Calculated properties

crystal & space group & system & method & remark & result \\
\hline
non-crystalline In-Ga oxide of metal composition In:Ga = 3:1 & - & O atom (bonded to 3 In; 3.29 Å from the defect) at an O vacancy (charge +2; the missing O was bonded to 2 In and 1 Ga; nearest metals Ga at 2.1 Å, In at 2.5 Å, In at 2.7 Å, In at 3.1 Å and In at 3.2 Å) & DFT (r2SCAN) & such values missed their lab check; a learned potential made the glass & C_Q(¹⁷O) 2.99 MHz; asymmetry parameter η of the electric field gradient tensor 0.43 \\
NH$_{2}$O⁻ attack on a GeH$_{2}$(OH)-SiH$_{3}$ cluster representing SiGe with Ge–Si bond rupture in aqueous medium & - & microsolvated by 3 extra waters, 1 mol/L etchant, direct reaction without forming an adduct, not the most favorable path found & LC-ωPBE-D3(BJ)/SMD//B3LYP-D4 & this method missed its lab check; rough, as a constrained structure stands in for a saddle; ωB97M-V's barriers for Ge and SiGe are far above those from measured etch rates & activation free energy at 25 °C (largest rise from the reactants or any earlier minimum) 106.9 kJ mol⁻¹ \\
a 6-atom Sn cluster on monolayer MoTe2 & - & unreacted with the surface & rev-vdW-DF2 & the same calculation in r2SCAN+rVV10 missed its lab check; the flat form isn't level & E(heaped or upright) − E(flat-lying) -1.15 eV \\
gaseous YH(NMe2)2 & - & name: bis(dimethylamido)hydridoyttrium & binary-encounter-Bethe (BEB) theory on Hartree-Fock orbitals with an ωB97M-V threshold & not checked against measurements & Maxwellian EII rate coefficient at kT_e = 2 eV 9.8e-16 m³/s; Maxwellian EII rate coefficient at kT_e = 3 eV 6.1e-15 m³/s; Maxwellian EII rate coefficient at kT_e = 5 eV 3.3e-14 m³/s; Maxwellian EII rate coefficient at kT_e = 10 eV 1.5e-13 m³/s \\
4H-SiC & P6$_{3}$mc & Be$_{\mathrm{Si}}$–O$_{\mathrm{i}}$ complex, 4H polytype, charge 0, Cs symmetry, local vibrational mode: the 2nd highest of 2 & PBEsol at r2SCAN's lattice & may lie within the host's longitudinal optical band & harmonic vibrational frequency (96-site supercell, single k-point) 995 1/cm \\
the reaction SiH2I2* → SiHI2* + H* on Si-terminated NiSi2(111) precovered with 15.6 Ni per nm² & - & 1.15 nm² cell & optB88-vdW//rev-vdW-DF2 & the same calculation in rev-vdW-DF2 missed its lab check on clean surfaces' barriers; it binds differently on the clean surface; the top lies below the separated reactants or products & ΔE$_{a}$,app (covered − clean), with gas-phase reference states -2.42 eV \\
reaction NiCp(NO)(g) + 1/3 Si3H8(g) → NiSi(s) + 2/3 CpH(g) + 1/6 CH2CHCCH(g) + CO(g) + NH3(g) & - & - & rev-vdW-DF2 & this method missed its lab check, putting depositions too far uphill & electronic reaction energy ΔE$_{r}$ -2.55 eV; reaction Gibbs energy at 200 °C with all gaseous species at partial pressures of 1 bar -3.47 eV; reaction Gibbs energy at 300 °C with all gaseous species at partial pressures of 1 bar -3.68 eV; reaction Gibbs energy at 400 °C with all gaseous species at partial pressures of 1 bar -3.89 eV \\
h-BN & P6$_{3}$/mmc & Al$_{\mathrm{B}}$–B$_{\mathrm{N}}$ complex, at the measured lattice, charge +3, spin 1/2, about Cs symmetry, nucleus: N with 3 B at 1.52 Å and 1 Al at 1.98 Å, 4.0 Å from the atom with the most spin & hybrid DFT (HSE06) & - & isotropic part of the nitrogen-14 hyperfine tensor 10.1 MHz; dipolar hyperfine coupling T of ¹⁴N (A∥ = A$_{iso}$ + 2T) 1.08 MHz; C$_{Q}$(¹⁴N) 0.52 MHz; η$_{Q}$ 0.26; spin-up minus spin-down electron count in the atom's Voronoi cell 0.020 electrons; local s-channel spin population (PAW-sphere projection) 0.003 electrons \\
low quartz (SiO$_{2}$) & - & Ge$_{\mathrm{Si}}$–Sn$_{\mathrm{Si}}$ complex, charge -1, spin 1/2, about C1 symmetry, nucleus: O with 1 Si at 1.58 Å and 1 Sn at 1.98 Å, 1.98 Å from the atom with the most spin & hybrid DFT (HSE06) & a lower, rearranged state exists & atomic p spin population ρ$_{p}$ (PAW sphere) 0.012 electrons \\
gas-phase dissociative electron attachment e⁻ + SeMe(NHtBu) → SeMe⁻ + NHtBu & - & - & PBE0-D3(BJ)//ωB97X-D3(BJ) & not checked against measurements & thermodynamic threshold (T = 0 K) 0.60 eV \\
reaction Ir(hfac)(CO)2* → Ir(CO)2* + hfac* on Ir(211) precovered with 7.7 CO per nm² & - & 1.82 nm² cell, hfac: hexafluoroacetylacetonate & optB88-vdW//rev-vdW-DF2 & the same calculation in rev-vdW-DF2 missed its lab check on clean surfaces' barriers; it may split as it lands; only an estimate, as no saddle converged & activation energy from the adsorbed reactant 0.41 eV \\
Al(N(CH3)2)Cl adsorbed on Al/Cu-terminated θ-CuAl2(101) & - & - & rev-vdW-DF2 & - & net Bader charge of the adsorbate -0.05 e; adsorbate-induced work function change, one adsorbate per 1.41 nm² -0.17 eV; wavenumber of the stiffest harmonic adsorbate mode 3001 1/cm \\